DFT results

Formula  Space group  Case  Method  Remark  Result
amorphous oxide of Ga and Zn in the atomic ratio 1:2  -  O atom (bonded to 1 Ga and 3 Zn; 2.59 Å from the defect) at interstitial H (charge +1; as a hydroxyl; nearest metals Zn at 2.3 Å, Zn at 2.4 Å, Ga at 2.6 Å, Zn at 2.7 Å and Zn at 3.1 Å)  HSE06 on r²SCAN geometries  such values missed their lab check; a learned potential made the glass; includes a lasting rearrangement of the glass; the sign means little, as η is near 1  ¹⁷O quadrupolar coupling constant C_Q 2.72 MHz
R3m-structured InGaZnO4 with 4.9×10²⁰ W atoms per cubic centimeter in place of 4% of its Ga atoms  -  crystal with Ga and Zn in separate layers, periodic array of neutral dopants, at the undoped r2SCAN lattice, site symmetry 3m, no spin-orbit coupling  LAK on r²SCAN geometries  the same calculation in HSE06 missed its lab check; another form is close in energy, and other methods may prefer it  computed change in Eg with doping (host-like valence edge to host-like conduction edge) 0.025 eV
InP (indium phosphide)  -  In_P, charge 0, spin 1, about C3v symmetry, nucleus: P with 4 In at 2.56 to 2.57 Å, 4.19 Å from the atom with the most spin, mean of 6 alike  HSE06  the isotropic part lacks core polarization  weakest principal phosphorus-31 hyperfine coupling 27.5 MHz; median-magnitude eigenvalue of A(³¹P) 28.3 MHz; largest-magnitude principal value of the ³¹P hyperfine tensor 63.3 MHz
model 3 of an O vacancy near the interface of SiO2 on polar 4H-SiC faces  -  3.2 Å into the amorphous SiO2 from interface 1, the Si face, (0001), of 4H-SiC against SiO2, at a site bonded to 2 Si  HISS  one site in one model; the same calculation in HSE06 missed its lab check  E(+2/0) − EV in terms of the 4H-SiC valence band edge 0.34 eV
HfZrO4 (hafnium zirconium oxide)  Pc  V_O–V_O center, on the O site with 2 Hf + 2 Zr neighbours at a mean 2.19 Å and the O site with 2 Hf + 2 Zr neighbours at a mean 2.19 Å, net spin 1 μB at charge +1 and 0 μB at charge 0, in a metastable form at charge +1  r²SCAN + one-dimensional multiphonon theory with HSE06 coupling  other routes probably dominate; such values missed their lab check badly, and real capture can be far faster  electron capture cross section by direct multiphonon emission at 300 K for the defect in charge state +1 3.2e-15 cm²
amorphous SiO2 with 4.1 OH/nm²  -  band of the Si-O stretch of OH bonded to Si (mixed with the motion of the slab's own bonds; the lower in wavenumber of 2 such; one mode per cell) at the reacting site before the step O-H* + Si2Cl6 → O-Si(SiCl3)Cl2* + HCl (SiCl3 = trichlorosilyl), 1.5 nm² cell  r²SCAN+rVV10  one small patch, and a learned potential made the glass; less sure, as it couples to atoms that were held  contribution of the assigned motion to the band 76 %
MgZnSe2  P-4m2  K on Zn's site, an ordered alloy  HSE06  a lower state may be missing; a charge may not be stable; the host's gap may be too narrow; not checked against measurements  (+1/0) charge transition level above the VBM 0.46 eV; donor ionization energy (+1/0) 2.49 eV; acceptor ionization energy (0/−1) 0.49 eV; (0/−1) charge transition level below the CBM 2.45 eV
SiC  P63mc  recoiling C atom, 4H polytype, on one of the polytype's inequivalent sites, bonded to 4 Si, 192-atom cell at 0 K, kicked along [-1 0.52 0.48 0.73], 45° from pointing at a bonded neighbour, on a line that passes 0.9 Å from the Si atom 4.3 Å ahead, one trajectory after a recoil of 27.1 eV  r²SCAN molecular dynamics  -  ΔE_pot at 2.16 fs (relative to the pristine crystal) 2.30 eV; ΔE_pot at 3.24 fs (relative to the pristine crystal) 4.74 eV; ΔE_pot at 4.94 fs (relative to the pristine crystal) 8.16 eV; ΔE_pot at 7.43 fs (relative to the pristine crystal) 9.40 eV; ΔE_pot at 10.85 fs (relative to the pristine crystal) 12.06 eV; ΔE_pot at 16.37 fs (relative to the pristine crystal) 16.56 eV
amorphous Ga-Zn oxide (Ga:Zn = 1:1)  -  Ga atom (bonded to 4 O; 3.27 Å from the defect) at interstitial H (charge -1; as H on metal; nearest metals Zn at 1.7 Å, Zn at 1.7 Å, Zn at 3.2 Å, Ga at 3.3 Å and Ga at 3.3 Å)  HSE06 on r²SCAN geometries  such values missed their lab check; a learned potential made the glass; usually not the lowest form at this charge  C_Q(⁷¹Ga) 16.7 MHz
zinc-blende ZnS  F-43m  vacancy of Zn next to interstitial H, charge -1, atom: Zn with 4 S at 2.27 to 2.38 Å, 3.7 Å from the defect  r²SCAN ΔSCF  such values missed their lab check, which had only other elements  Zn 2p core-level shift (CLS) referenced to the ideal bulk crystal -0.58 eV; initial-state contribution to the Zn 2p core-level shift relative to the perfect crystal -0.59 eV; ΔEB(Zn 2p) due to final-state effects (vs. the pristine host) 0.01 eV
Si dangling bond back-bonded to three Si atoms near the HfSiO4/Si(001) interface  -  0.6 Å into the Si from interface 1, the upper (001) face of Si against HfSiO4, total charge 0, reaction: Si-H → H in one of that atom's back bonds  r²SCAN + harmonic transition-state theory  one path at one site in one model; only H's modes are counted, with one too many at the saddle; no tunnelling; the same calculation in HSE06 missed its lab check  hydrogen-to-deuterium isotope effect on the forward reaction rate at 125 °C 1.3; hydrogen-to-deuterium isotope effect on the forward reaction rate at 400 °C 1.1; ratio of reverse rate constants for H and D, kr(H)/kr(D), at 125 °C 1.1; ratio of reverse rate constants for H and D, kr(H)/kr(D), at 400 °C 1.0
AlN(10-10) slab with a single H adsorbed on every top-layer N and a single NH2 on every top-layer Al  -  band of the scissor of NH2 bonded to Hf (2 modes per cell) at the reacting site after the step N-H* + N-Hf(NH2)3* → (N)2Hf(NH2)2* + NH3 (earlier: HfCl4 binds at N-H and loses Cl as HCl, then NH3 replaces the grafted group's Cl with NH2, releasing HCl (three times)), 0.9 nm² cell  rev-vdW-DF2  the product may have lower forms  intensity-weighted mean harmonic frequency 1486 cm⁻¹
V_O–H complex near the Ge(001)/HfO2 interface  -  0.4 Å into the amorphous HfO2 from interface 1, the upper (001) face of Ge against HfO2  HISS  one site in one model; includes a wider rearrangement of the stack; not checked against measurements  E_bind of H (isolated-atom reference, positive = stable against loss of the atom), same charge 0 with and without the atom 2.10 eV; binding energy relative to an isolated H atom with the Fermi level at the Ge valence band maximum (positive = bound) 4.48 eV
one carbon atom introduced into the amorphous W64B20N16 structure  -  mean over cells, without zero-point energy  r2SCAN  not checked against measurements; a cell of the glass isn't fully settled; the settled glass's own saddles weren't calculated, which makes the barrier unsure; an unconverged hop may be higher; for H in metallic glasses such barriers are mostly above the measured ones; a learned potential made the glass  Q_perm per atom, from diamond 2.36 eV
GaAs (gallium arsenide)  -  Si_As–Te_As center, charge 0, atom: Si with 4 Ga at 2.36 to 2.38 Å, part of the defect  r²SCAN ΔSCF  such values missed their lab check; one k-point can split like atoms by about 0.3 eV; the frozen core may make Si's shifts 10 to 20% too large  Si 2p XPS chemical shift vs. Si on the Ga site (q = +1) -2.72 eV; initial-state component of the Si 2p XPS chemical shift, referenced to silicon substituting for gallium in the +1 charge state -2.67 eV; final-state component of the Si 2p CLS (vs. Si_Ga with q = +1) -0.05 eV
reactant complex of the gas-phase protolysis Ir(cod)Cp + HI → Ir(cod)I + CpH  -  singlet; cod: 1,5-cyclooctadiene  PBE0-D3(BJ)//ωB97X-D3(BJ)  not checked against measurements  relative enthalpy ΔH at 298 K (isolated reactants taken as zero) -31.7 kJ/mol
amorphous In-Ga-Zn-O (In:Ga:Zn = 2:1:2)  -  O atom (bonded to 4 In at 2.16 to 2.21 Å), defect-free, quenched sample 6  r²SCAN with semicore states  such values missed their lab check; a learned potential made the glass  ¹⁷O quadrupolar coupling constant C_Q 2.06 MHz
a shorted capacitor of polar (Pca21) ZrO2 (001) between Hf(0001) electrodes  -  8 cation planes thick, hcp Hf strained to fit the film, abrupt single-domain model, polarization counted from cubic fluorite  TASK on r²SCAN+rVV10 geometries  not checked against measurements  through-thickness electric field in the film (positive along P, negative against it) -0.7 MV/cm
reaction SiH3Cl* → SiH3* + Cl* on Si-terminated MnP-type RhSi(011) (axes b < a < c) precovered with 4.4 PF3 per nm²  -  1.58 nm² cell  rev-vdW-DF2  this method missed its lab check on clean surfaces' barriers; an adsorbed state may be short-lived  activation barrier relative to the adsorbed reactant 1.36 eV
BN  F-43m  Co_B, charge +1, spin 1/2, about Cs symmetry, nucleus: N with 4 B at 1.54 to 1.57 Å, 3.96 Å from the atom with the most spin  PBEsol on HSE06 geometries  -  ¹⁴N isotropic hyperfine coupling constant 4.95 MHz; ¹⁴N dipolar HFCC A_dip (A∥ = A_iso + 2A_dip) 1.23 MHz; CQ(¹⁴N) -0.27 MHz; Voronoi spin population of the atom 0.019 electrons
dicobalt hexacarbonyl tert-butylacetylene adsorbed on Si(100)-(2×1), with one F on each dimer atom  -  coverage 0.42 per nm², intact  HSE06-D3//r²SCAN+rVV10  not checked against measurements  ΔE_ads (negative means binding) -0.78 eV
solid MgNb2(C2H6O)2(OEt)12 (C2H6O has SMILES CCO)  -  molecular crystal, space group P-1, 1 formula unit per primitive cell, an ordered model of a disordered crystal  PBE0-D4//rev-vdW-DF2  the same calculation in rev-vdW-DF2 missed its lab check on differences between like compounds; melting and decomposition are ignored; this method overstates metal-organics' vapor pressures, on average over tenfold  log₁₀[p_vap(25 °C)/Pa] -0.4; log₁₀[p_vap(125 °C)/Pa] 5.4; log₁₀[p_vap(175 °C)/Pa] 7.3; log₁₀[p_vap(225 °C)/Pa] 8.8; temperature at which the vapour pressure of the solid reaches 1 Torr 335 K
diffusion of the pair of substitutional Sb and a vacancy on Si sites along the Σ5 (310)[001] symmetric tilt grain boundary in fluorite CoSi2  -  -  r2SCAN  not checked against measurements; a lower path may exist  migration energy barrier in the [001] direction 2.82 eV; migration energy barrier in the [1-30] direction 2.88 eV; lowest-direction migration energy relative to bulk 0.98 eV; migration barrier in the easiest direction minus the bulk's, plus the segregation energy -1.46 eV
the gas-phase dissociative electron attachment e⁻ + Cu(acac)(NMe3) → Cu(acac)⁻ + NMe3  -  acac: acetylacetonato  r²SCAN-D4//ωB97X-D3(BJ)  not checked against measurements  minimum energy thermochemically required for the reaction at 0 K 0.93 eV
GaSb (F-43m) at 6.25% Ge occupancy of the Ga site (1.1×10²¹ Ge atoms per cm³)  -  periodic array of neutral dopants, at the undoped r2SCAN+rVV10 lattice, no spin-orbit coupling  LAK on r²SCAN geometries  the same calculation in HSE06 missed its lab check; the mass is rough, as the band is strongly mixed; the sampled k-points may miss some valleys  optical effective mass of the conduction electrons 0.213 m_e; bare plasma energy 2.67 eV
N on O's site with added H near the interface of amorphous Al2O3 on β-Ga2O3(-201)  -  3.3 Å into the β-Ga2O3 from interface 1  HISS  one site in one model; not checked against measurements  passivation reaction energy (negative if exothermic) exchanging atoms with H2 molecules (Fermi level at mid-gap of β-Ga2O3) -2.27 eV
the gas-phase protolysis Pt(CH3)3Cp + HBr → Pt(CH3)3Br + CpH  -  -  PW6B95-D3(BJ)//ωB97X-D3(BJ)  the same calculation in ωB97M-V missed its lab check on activation energies  ΔH‡(298 K) relative to separated reactants on the singlet surface 64.4 kJ/mol
amorphous oxide of In and Ga in the atomic ratio 1:2  -  O atom (neighbours Ga at 1.97 Å (which has 5 O), In at 2.15 Å (5 O), Ga at 2.15 Å (6 O), In at 2.28 Å (6 O)), defect-free, quenched sample 1, 1 eV broadening, energy scale calibrated to ZnO's measured peak  LAK with a full core hole on r²SCAN geometries  such values missed their lab check; a learned potential made the glass  onset energy of the oxygen K-edge NEXAFS spectrum at the 0.25 Mb level 532.16 eV; intensity-weighted mean energy of the O K-edge absorption (528–548 eV) 538.12 eV; O K-edge NEXAFS peak position (1st of 4) 533.7 eV; energy position of oxygen K-edge XANES peak 2 of 4 535.5 eV; hν at O K-edge XAS peak 3 of 4 539.5 eV; O K-edge XAS peak position (4th of 4 peaks) 542.3 eV
OH-covered monoclinic HfO2(-111) (2.3 terminal OH nm⁻², 2.3 bridging OH nm⁻²)  -  band of the symmetric Hf-O stretch of OH bonded to two Hf (mixed with the bend of OH bonded to two Hf; one mode per cell) at the reacting site after the step OH* + MeSO3H → O3SMe* + H2O, 1.3 nm² cell  rev-vdW-DF2  such values missed their lab check in r2SCAN+rVV10; the product may have lower forms; less sure, as it couples to atoms that were held  harmonic vibrational wavenumber ν̃ 437 cm⁻¹
amorphous In-Ga-Zn-O (In:Ga:Zn = 1:4:1)  -  Zn atom (bonded to 4 O; 3.06 Å from the defect) at interstitial H (charge +1; as a hydroxyl; nearest metals Ga at 2.4 Å, Ga at 2.4 Å, Zn at 2.4 Å, Ga at 2.8 Å and Zn at 3.1 Å)  r2SCAN  such values missed their lab check; a learned potential made the glass  electric quadrupole interaction constant C_Q(⁶⁷Zn) 18.2 MHz; electric-field-gradient (EFG) asymmetry η 0.62
monoclinic Ga2O3  -  Ta_Ga, on the Ga site with 6 O neighbours at a mean 2.00 Å, net spin 0 μB at charge +2 and 1 μB at charge +1  DD-r²SCAN + one-dimensional multiphonon theory with HSE06 coupling  other routes probably dominate; near or past the s-wave limit, so it only shows fast capture; such values missed their lab check badly, and real capture can be far faster  electron capture cross section by direct multiphonon emission at 300 K for the defect in charge state +2 7.2e-13 cm²
amorphous oxide of Ga and Zn in the atomic ratio 1:5  -  Zn atom (bonded to 4 O; 3.19 Å from the defect) at interstitial H (charge +1; as a hydroxyl; nearest metals Zn at 2.4 Å, Zn at 2.5 Å, Zn at 2.5 Å, Zn at 2.6 Å and Zn at 2.8 Å)  HSE06 on r²SCAN geometries  such values missed their lab check; a learned potential made the glass; includes a lasting rearrangement of the glass  electric quadrupole interaction constant C_Q(⁶⁷Zn) 22.9 MHz